{"compound": "CrMn₂SrF₈", "space_group": "Cmmm", "method": "r2SCAN+U", "bulk modulus B0 [GPa]": 74}
{"compound": "AlPtNb₆", "space_group": "Pm-3", "method": "DFT (r2SCAN)", "bulk modulus B0 [GPa]": 192}
{"compound": "Al₃Zn₄MgCa₂", "space_group": "P-4m2", "method": "DFT (r2SCAN)", "bulk modulus B0 [GPa]": 58}
{"compound": "Cu₄KSe₃", "space_group": "P4/mmm", "method": "DFT (r2SCAN)", "bulk modulus B0 [GPa]": 46}